Calculated properties

hexagonal Al2 Au3 Ca1 (space group P6/mmm); DFT-r2SCAN; formation energy: -0.58 eV atom⁻¹